We ran SG4 on Au_Ag (site 1 of 2) in tetragonal TiAg₃Zn₁₂ in P4/mmm, No. 123 (1 in every 6 substituted) and found that its N(E) within ~0.4 eV of EF is 0.306 states/eV per atom.
When Ag_In (site 1 of 2) in tetragonal PtPd₁₂In₃ in P4/mmm, No. 123 (1 in every 6 substituted) is calculated with r2SCAN+SOC, the N(E) within ~0.4 eV of EF is 0.916 states/eV per atom.
We ran vdW-DF2 on monoclinic SnZnO₂(010) in Pm, No. 6 (11.9 Å slab) (remark: doubtful: it includes the strain energy of another functional's geometry) and found that its surface energy is 0.42 J/m2.
We ran optPBE-vdW on monoclinic ordered In₀.₂Ga₀.₄Al₀.₄Sb in Cm, No. 8 (remark: doubtful: it includes the strain energy of another functional's geometry) and found that its heat of formation is -0.16 eV per atom.
When rhombohedral Mn₃Co₂Te₆ in R-3, No. 148 is calculated with TM (remark: doubtful), the N(E) within ~0.4 eV of EF is 0.638 states/eV per atom, the spin polarization P close to the Fermi level is 3.70 % and the maximum local spin moment is 3.377 Bohr magnetons.
We ran PBEsol+DMFT on Fe_Mg⁰ in tetragonal MgTi₂FeIr₂Ga₂ in P-4m2, No. 115 (cell size N_atoms = 32) and found that its long-time d-shell moment in the paramagnet (maximum over sites) is 0.861 Bohr magnetons and its maximum instantaneous local moment of a d shell is 1.874 Bohr magnetons.
We ran DFT-r2SCAN on orthorhombic Ti₃ZnO in Cmcm, No. 63 and found that its N(E) within ~0.4 eV of EF is 0.658 states/eV per atom.
We ran DFT-HSE06 on V_Se⁰ (site 2 of 3) in orthorhombic TaWSe₃Te in Imm2, No. 44 (vs. pure elements, 24 atoms/cell) (remark: doubtful: it includes the strain energy of another functional's geometry) and found that its defect formation energy is 3.60 eV.
We ran DFT (LDA) on C_N (site 2 of 2) in hexagonal Sc₄ZnN₃ in P6₃/mmc, No. 194 (16.7% C doping) and found that its N(E) within ~0.4 eV of EF is 0.441 states/eV per atom.
We ran PET-OMat-S (machine-learned potential) on tetragonal Zr₂Sn(101) in I4/mcm, No. 140 (8.7 Å slab) and found that its surface energy is 1.39 J/m2.
When triclinic Be₂Sn₂P₃Bi in P1, No. 1 is calculated with DFT-HSE06, the lattice constant a is 5.600 angstrom, the unit-cell edge length b is 5.601 angstrom, the length of lattice vector c is 6.833 angstrom, the calculated density is 5.267 g/cm^3, the mean nearest-neighbour distance is 2.315 angstrom and the Bi–neighbour distance averaged over the 2 closest atoms is 2.492 angstrom.
We ran DFT-r2SCAN on tetragonal CoPt₅Cu₄(110) in P4/mmm, No. 123 (7.7 Å slab) and found that its N(E) within ~0.2 eV of EF is 0.707 states/eV per atom, its spin polarization P close to the Fermi level is -16.40 % and its maximum local spin moment is 2.282 Bohr magnetons.
We ran rVV10 on trigonal Hf₆InGaN in P3m1, No. 156 and found that its N(E) within ~0.4 eV of EF is 0.850 states/eV per atom, its highest phonon frequency at q = 0 for the cell used in the calculation is 459.8 cm^-1 and its enthalpy of mixing ΔH_mix from the P-3m1 end members Hf₆In₂N and Hf₆Ga₂N is 8.969 meV/atom.
We ran mBEEF on tetragonal TaRu₃Al₂(110) in P4/mmm, No. 123 (4.3 Å slab) (remark: doubtful: it includes the strain energy of another functional's geometry) and found that its surface energy is 2.68 J/m2.
When CsRbSrSe2O8 in R3m is calculated with DFT-HSE06, the mean atomic volume is 17.6 A^3/atom.
When rhombohedral CoPdNi₂(11-20) in R3m, No. 160 (5.1 Å slab) is calculated with DFT-PBEsol, the surface energy is 2.33 J/m2.
We ran DFT-HSE06 on cubic PtCu₃Al₄ in Im-3m, No. 229 and found that its calculated band gap is 0.00 eV.
We ran r2SCAN-L on Ta_Nb⁰ (site 2 of 2) in monoclinic Ta₄Nb₂TiC₇ in Cm, No. 8 (vs. pure elements, 42 atoms/cell) (remark: doubtful: it includes the strain energy of another functional's geometry) and found that its defect formation energy is -0.09 eV.
We ran DFT-r2SCAN on Y_Ca in orthorhombic CaZr₂TeO₈ in Cmmm, No. 65 (1 in every 4 substituted) and found that its calculated largest gap near EF is 2.344 eV and its calculated energy of the lowest unoccupied state relative to the highest occupied state is 0.000 eV.
When orthorhombic CsKMoOF₅ in Imm2, No. 44 is calculated with DFT (LDA), the total magnetic moment per atom is 0.11 μB per atom.
When a neutral Rh vacancy in Fe7Rh in R-3m (32-atom cell, Fe-rich) is calculated with MACE-MPA-0 (machine-learned potential), the defect formation energy is 2.09 eV.
We ran MACE-MPA-0 (machine-learned potential) on Cᵢ⁰ in cubic La₆In₂NO in Fm-3m, No. 225 (vs. pure elements, 40 atoms/cell) and found that its defect formation energy is 1.00 eV.
We ran PET-OMat-S (machine-learned potential) on a neutral Se vacancy in Re2SeTe3 in P-1 (36-atom cell, from the pure elements) (remark: doubtful: it includes the strain energy of another functional's geometry) and found that its defect formation energy is 2.60 eV.
We ran DFT-HSE06 on Co_Sc in B1 ScSe (1 in every 16 substituted) (remark: doubtful) and found that its substitutional energy is 1.47 eV.